Simulation summary

At the rev-vdW-DF2 level, the band of the bend of OH bonded to Hf (one mode per cell) at the reacting site after the step Hf-O-H* + SiH(NMe2)3 → Hf-O-SiH(NMe2)2* + HNMe2 (earlier: HfCl4 binds at O-H and loses Cl as HCl, then H2O replaces the grafted group's Cl with OH, releasing HCl (three times)) on α-cristobalite SiO2(101) with 4.9 single silanols per nm² (1.6 nm² cell) (remark: such values missed their lab check in r2SCAN+rVV10; the product may have lower forms; less sure, as it couples to atoms that were held) shows a harmonic frequency of 633 cm⁻¹.